Crystal	Space group	Method	Computed direct band gap [eV]
LuAcNa₂Se₄	#10	HSE06 hybrid DFT	2.933